Simulation summary

formula; space group; case; functional; remark; result
W at the Cu(111)/Ta2N(0001) coincidence interface (trigonal Ta2N, Ta-terminated); -; Cu-site substitutional solute 3.1 Å off the interface plane, 1 solute per 0.72 nm², 13:9 surface-cell ratio, 13.9° in-plane rotation, Ta2N under -1.2% and -1.2% strain; r2SCAN; "not checked against measurements; an idealized interface, with no sites tried inside the Ta2N"; E_seg vs. substitutional solute in bulk Cu (E_seg < 0: segregation favored) -0.39 eV
the gas-phase insertion MoCp2Cl2 + SiF2 → Mo(SiClF2)Cp2Cl; -; -; PW6B95-D3(BJ)//ωB97X-D3(BJ); "the same calculation in ωB97M-V missed its lab check on activation energies; spin-contaminated"; enthalpic barrier at 298 K from infinitely separated reactants along the singlet reaction path 14.8 kJ/mol
a free-standing (10-11) film of 6 cation layers cut from hexagonal (P-3m1) La2O3; -; indexed on a 3.9 × 3.9 × 6.1 Å cell, 2×1 cell, with 3 HF taken up on each face per 55 Å² cell; r2SCAN on r2SCAN+rVV10 geometries; "not checked against measurements; sensitive to the arrangement of H"; size of the vacuum-level shift from one face to the other 0.01 eV
sublimation of crystalline BeCl2 as intact molecules; -; framework structure with I41/acd symmetry and 16 formula units per primitive cell; r2SCAN+rVV10//rev-vdW-DF2; the same calculation in rev-vdW-DF2 missed its lab check on differences between like compounds; "sublimation energy at 0 K without ZPE 139.7 kJ/mol; heat of sublimation at 298 K 136.6 kJ/mol"
rhodium monosilicide; Pnma; P_i center, minimum-energy configuration, P_Si plus kicked-out Si, P coordination 6 Rh + 2 Si, off-lattice host Si; r2SCAN; -; "partial charge on phosphorus from Bader analysis -0.10 e; P Bader volume 13.5 Å3"
one K atom on free-standing monolayer 1H-MoS2 with O in place of both S atoms of one column; -; -; HSE06+rVV10 on r2SCAN+rVV10 geometries; the same calculation in r2SCAN+rVV10 missed its lab check; "E_b at the lowest-energy site, relative to the free atom (positive = bound) 2.37 eV; energy at the penetration transition state, referenced to the free atom 6.47 eV; energy at the most stable site relative to an adatom on the pristine sheet -0.45 eV; energy relative to an adatom on the pristine sheet at the transition state for passing through 8.38 eV"
amorphous multicomponent oxide with In, Ga and Zn cations in a mole ratio of 1:1:2; -; "Zn atom (bonded to 5 O; to 4 O without the defect; 4.00 Å from the defect) at an O vacancy with one H 3.1 Å away (charge -1; as H on metal; the missing O was bonded to 1 In, 1 Ga and 2 Zn; the metals nearest to the vacant site are In at 1.7 Å, In at 2.1 Å, Zn at 2.2 Å, Ga at 2.7 Å and Zn at 3.2 Å)"; HSE06 on r2SCAN geometries; "such values missed their lab check; a learned potential made the glass; metals trap two of the electrons, and in HSE06 such forms are almost never as stable as charge +1; includes a lasting rearrangement of the glass"; ⁶⁷Zn C_Q 34.0 MHz
single hydrogen atom on a suspended single-layer 1H-WS2 membrane with one sulfur atom missing from its upper side; -; -; HSE06-D3(BJ) on r2SCAN+rVV10 geometries; barely checked against measurements; energy relative to an adatom on the pristine sheet, at its deepest site -2.16 eV
Si(100)-(2×1), with one Br on each dimer atom; -; one impact of a neutral 15 eV Ar atom, incident along the normal, aimed at a point 0.1 Å from the middle of the widest gap between the top atoms, on a line that passes 1.90 Å from Si 1.2 Å below the top and 0.15 Å from Si 2.5 Å below the top, slab at 0 K, depths below the host's highest atom, negative above it; r2SCAN molecular dynamics; one trajectory, not a mean; "projectile nearest-neighbour distance after 163.8 fs 3.17 Å; projectile nearest-neighbour distance after 370.8 fs 3.01 Å; projectile nearest-neighbour distance after 577.5 fs 3.64 Å"
4H-SiC substrate with its polar faces covered by nitrided SiO2; -; "interstitial H (charge +1; 2.3 Å into the 4H-SiC from the interface at the C face (000-1) of 4H-SiC; nearest its centre are H at 0.0 Å, C at 1.1 Å and Si at 2.0 Å) in a stack"; PBEsol on HSE06 geometries; "atoms' shifts narrowly missed their lab check; one small model of the interface"; "initial-state C 1s binding energy shift due to the defect, for a single atom 1.1 Å from the defect centre 0.13 eV; initial-state Si 2p binding energy shift due to the defect, for a single atom 2.0 Å from the defect centre 1.52 eV; defect-induced Si 2p BE shift without final-state effects (mean of 3 atoms 2.4 Å from the defect center) 0.12 eV; initial-state N 1s binding energy shift due to the defect, for a single atom 2.5 Å from the defect centre 0.86 eV; initial-state C 1s BE shift due to the defect for the atom with the lower of 2 distinct values 2.5 Å from its center 0.61 eV; initial-state C 1s core-level shift (CLS) in binding energy due to the defect for a single atom at 2.5 Å from its centre (higher in value of 2 inequivalent sites there) 0.67 eV"
O_i point defect near the interface of a-SiO2 on a-InGaZnO4; -; depth 5.7 Å in a-InGaZnO4 from interface 1, coordination: 1 In + 1 O + 1 Zn (q = +2), 2 Ga + 1 In + 1 Zn (q = -2); r2SCAN; "one site in one model; includes a wider rearrangement of the stack; the defect moves or rebonds away from this site; not converged with the cell's size; its depth differs with its charge; the same calculation in HSE06 missed its lab check"; defect effective U parameter centered on charge state -1 -0.58 eV
thermal ALD of ZrSi2 on Si-terminated ZrSi2(021) (axes c < a < b) from Zr(CH3O)(MeCp)2(CH3), then Si2H6; -; doses: 10 Pa for 2 s then 100 Pa for 10 s, with 5 s purges; a mean-field microkinetic model on RPBE//rev-vdW-DF2 (worse than guessing on published processes); "this model missed its lab check; the model has no sink for the precursor's carbon, so any that stays limits growth; no growth of ZrSi2; that may be false, as this functional puts deposition too far uphill"; "net Si deposition per ALD cycle at 100 °C 0.00 atoms/nm²; net Zr deposition per ALD cycle at 100 °C 0.00 atoms/nm²; net Si deposition per ALD cycle at 200 °C 0.00 atoms/nm²; net Zr deposition per ALD cycle at 200 °C 0.00 atoms/nm²"
reaction NH3* → NH2* + H* on Ru(0001) precovered with 1.3 COD per nm²; -; 1.59 nm² cell, cod: 1,5-cyclooctadiene; optB88-vdW//rev-vdW-DF2; the same calculation in rev-vdW-DF2 missed its lab check on clean surfaces' barriers; "forward activation barrier from the adsorbed reactant 1.31 eV; reverse E_a relative to isolated adsorbed products 1.51 eV"
clean Rh(111) surface; -; "band of the antisymmetric C-H stretch of CH3 bonded to C (the highest in wavenumber of 3 such; 2 modes per cell) at the reacting site after the step ZnEt2 → ZnEt* + Et*, 1.0 nm² supercell"; PBEsol; "not checked against measurements; the product may have lower forms"; out-of-plane IR intensity per cell 3.5 km/mol
rutile germanium(IV) oxide; P4_2/mnm; Ga_Ge–Ga_Ge complex, charge 0, spin 1, about Cs symmetry, nucleus: Ge with 6 O at 1.82 to 1.93 Å, 1.93 Å from the atom with the most spin; DD-PBE0 on HSE06 geometries; the isotropic part lacks core polarization; "isotropic ⁷³Ge hyperfine constant 4.66 MHz; ⁷³Ge axial hyperfine parameter b (defined by A∥ = a + 2b) 0.14 MHz"
capacitor at V = 0 (film: wurtzite ZnO (0001), both electrodes: HfN (111) with Hf termination); -; 8 cation planes across the film, misfit taken up by straining the rock-salt HfN, single-domain configuration; r2SCAN+rVV10; "not checked against measurements; an interface reacted; a band edge is near the Fermi level in r2SCAN+rVV10, so carriers may spill into the film"; normalized out-of-plane polarization P/P_bulk in the middle of the film 100 %
amorphous In-Zn-O with In:Zn = 1:3; -; "O atom (bonded to 3 In and 1 Zn; 2.78 Å from the defect) at interstitial H (charge -1; as a hydroxyl; nearest metals In at 2.4 Å, In at 2.5 Å, Zn at 2.6 Å, Zn at 2.8 Å and In at 3.0 Å)"; r2SCAN; "such values missed their lab check; a learned potential made the glass; it may ionize in a larger cell; metals trap two of the electrons, and in HSE06 such forms are almost never as stable as charge +1"; "electric quadrupole coupling constant C_Q of the O-17 nucleus 4.26 MHz; quadrupole asymmetry parameter η 0.58"
amorphous multicomponent oxide with In, Ga and Zn cations in a mole ratio of 1:3:2; -; Zn atom (bonded to 4 O at 1.95 to 2.00 Å), defect-free, melt-quenched sample 8; r2SCAN; "such values missed their lab check; a learned potential made the glass"; "⁶⁷Zn C_Q -16.6 MHz; quadrupole asymmetry parameter η 0.70"
amorphous multicomponent oxide with In, Ga and Zn cations in a mole ratio of 1:2:1; -; "O atom (bonded to 1 In, 1 Ga and 1 Zn; 3.29 Å from the defect) at an O vacancy holding one H (charge -1; as H on metal; the missing O was bonded to 1 In, 1 Ga and 1 Zn; nearest metals Ga at 1.6 Å, Zn at 1.7 Å, In at 2.5 Å, Zn at 3.2 Å and Ga at 3.2 Å)"; r2SCAN; "such values missed their lab check; a learned potential made the glass; metals trap two of the electrons, and in HSE06 such forms are almost never as stable as charge +1"; "electric quadrupole coupling constant C_Q of the O-17 nucleus 5.42 MHz; quadrupole asymmetry parameter η 0.18"
aqueous Ge-O scission with OH⁻ as the etching species (Ge(OH)-OGeOH cluster for GeO); -; associative alternative to the lowest reaction path identified, at 1 M etchant with 3 more explicit waters; LC-ωPBE-D3(BJ)/SMD//B3LYP-D4; "this method missed its lab check; rough, as a constrained structure stands in for a saddle"; effective activation Gibbs energy at 25 °C (maximum rise above the lowest preceding minimum, reactants included) 81.5 kJ/mol
gas-phase electron-impact dissociative ionization GaCl2(NC4H8) + e⁻ → NC4H8⁺ (rearranged) + GaCl2 + 2e⁻; -; ligand: pyrrolidino; CCSD(T)//ωB97X-D3(BJ); not checked against measurements; thermodynamic threshold energy at 0 K 8.51 eV
unmodified GaN (10-10) surface; -; ordered monolayer of the phosphonic acid C18H39O3P (R-PO(OH)2 → RPO3H* + H*, R = octadecyl, H* on a surface anion), grafting density 4.06 molecules/nm², 2 per simulation cell; rev-vdW-DF2; "this kind of calculation missed its lab check; such changes were mostly too negative; protons moved, so the layer isn't quite the equation's product"; coating-induced work function change Δφ from the vacuum level shift under flat-band conditions 0.26 eV
reaction Hf(N(CH3)2)2Cp(NH)* → Hf(N(CH3)2)2(Cp)* + NH* on Hf/N-terminated HfN(100); -; -; optB88-vdW//rev-vdW-DF2; this method puts whole depositions too far uphill; ΔE_rxn (species adsorbed separately) 1.41 eV
fragmentation of an isolated Sb(CF3)2 molecule into Sb(CF3)⁻ and CF3 upon electron attachment; -; -; CCSD(T)//ωB97X-D3(BJ); not checked against measurements; thermodynamic threshold energy at 0 K 0.30 eV
PF3-precovered (1.8 nm⁻²), Si-terminated CoSi2(111) with adsorbed SiHI2; -; 1.12 nm² surface supercell; optB88-vdW//rev-vdW-DF2; the same calculation in rev-vdW-DF2 missed its lab check on clean surfaces; formation energy referenced to gas-phase HI, SiH4 and H2 -2.74 eV
antipolar orthorhombic (Pbca) Hf0.5Zr0.5O2 with Zn on 3.12% of the cation sites and compensating vacancies on 1.56% of the O sites; -; clamped to the polar phase's (111) plane at 0% biaxial strain, in its own lowest orientation, one quasi-random Zr16Hf15ZnO63 cell; r2SCAN+rVV10; -; "effective coordination number of oxygen 3.4; average length of bonds to O 2.139 Å"
reaction [Zn(H2O)6]²⁺ + C5H10NO2S⁻ ⇌ [Zn(C5H10NO2S)(H2O)3]⁺ + 3 H2O in aqueous solution; -; ligand, in any protonation state: L-methioninate; ωB97M-V/SMD//B3LYP-D4 with no outer waters; "this method missed its lab check; the method's mean absolute error on like measurements is 9.3 log units"; "log stability constant (log₁₀ K) at 25 °C 14.3; standard-state reaction Gibbs free energy (25 °C) -81.7 kJ/mol"
Ni/Ir(111) (single adatom, B step, triangular microfacet); -; -; transition-state theory on RPBE with r2SCAN+rVV10's prefactor; "the same calculation in r2SCAN+rVV10 missed its lab check on barriers; the prefactor is assumed, and may be tenfold off"; "push-out rate per path for descending the step at 25 °C 0.0011 s⁻¹; push-out rate per path for descending the step at 100 °C 1.3 s⁻¹; push-out rate per path for descending the step at 250 °C 4600 s⁻¹; push-out rate per path for descending the step at 400 °C 420000 s⁻¹"
interstitial hydrogen in amorphous indium hafnium zinc oxide (In:Hf:Zn = 3:1:2); -; averaged across samples; HISS + transition-state theory with r2SCAN prefactors; "a learned potential made the glass; the activation energy is too high, to judge by measurements on In-Ga-Zn oxides"; "common logarithm of the defect's diffusion coefficient in cm² s⁻¹, charge state +1, 100 °C -19.2; common logarithm of the defect's diffusion coefficient in cm² s⁻¹, charge state +1, 200 °C -15.5; common logarithm of the defect's diffusion coefficient in cm² s⁻¹, charge state +1, 300 °C -13.1; common logarithm of the defect's diffusion coefficient in cm² s⁻¹, charge state +1, 400 °C -11.4"
gaseous MoO3; -; name: molybdenum trioxide; ωB97M-V//ωB97X-D3(BJ); -; adiabatic electron affinity 3.24 eV
Ta4N3; I4/mmm; C bound to the N vacancy, minimum-energy V_N site, C neighbors: 6 Ta; r2SCAN; not checked against measurements; "ZPE-uncorrected E_bind(C_i–vacancy) with attraction taken as positive 0.64 eV; vacancy trapping energy of interstitial carbon with zero-point correction (positive when trapping is favorable) 0.62 eV"
alpha-quartz SiO2; P3221; C on Si's site next to interstitial Na, in its lowest form at each charge; HSE06; "the pair may not be bound; not checked against measurements"; trap level E_t − E_v (+2/+1) 0.30 eV